Computed values

r2SCAN predicts that the (0001) surface plane of RuIrCu2 in P-3m1 has a work function φ of 4.46 eV.
r2SCAN predicts that the (0001) surface plane of CaGdO2 in R-3m has a work function φ of 3.50 eV.
r2SCAN+rVV10 predicts that the (02-21) surface plane of NiPdSb2 in P-3m1 (without spin polarization) has a work function φ of 4.77 eV.
r2SCAN predicts that the (1 0 0) surface plane of TaIrAu in Pnma has a work function φ of 4.84 eV.